silyl-transfer reaction HfI4 + SiH2Cl2 → Hf(SiHCl2)I3 + HI in the gas phase | ωB97X-D3(BJ) | reacting Hf-I bond length in reactant 1 2.64 Å | MBO of the reacting Hf–I bond in reactant 1 1.26 | Hirshfeld charge q_Hf in reactant 1 0.39 e | reacting H-Si bond distance in reactant 2 1.47 Å | H-Si Mayer BO (reacting bond, reactant 2) 0.94
HfI4 + SiH(CH3)3 → HfHI3 + SiI(CH3)3 ligand-exchange transition state in the gas phase, singlet reaction channel | ωB97X-D3(BJ) | breaking Hf–I bond length 2.83 Å | Mayer bond order for the Hf-I bond being cleaved 0.67 | breaking Si–H bond length 1.82 Å | Mayer bond order for the Si-H bond being cleaved 0.28 | r(Hf–H) for the bond being formed 1.86 Å | Mayer bond order between the bond-forming Hf and H atoms 0.60
homogeneous gas reaction in which HfI4 and In(CH3)3 swap ligands to yield Hf(CH3)I3 and In(CH3)2I | ωB97X-D3(BJ) | reacting Hf-I bond length in reactant 1 2.64 Å | MBO of the reacting Hf–I bond in reactant 1 1.26 | Hirshfeld charge q_Hf in reactant 1 0.39 e | reacting In-C bond distance in reactant 2 2.15 Å | In-C Mayer BO (reacting bond, reactant 2) 1.03 | q_Hirshfeld(In) in reactant 2 0.60 e